First-principles data

| formula | system | method | remark | stable charge across the gap of In0.5Ga0.5As [e] |
|---|---|---|---|---|
| As dangling bond (backed by one Al, one Ga and one In) with Se in place of the As near the interface of Al2O3 on As-terminated In0.5Ga0.5As(001) | depth 1.1 Å in the In0.5Ga0.5As, upper As-terminated (001) face against Al2O3, interface 1 | HISS | one site in one model; shallow levels aren't counted | 0.00 |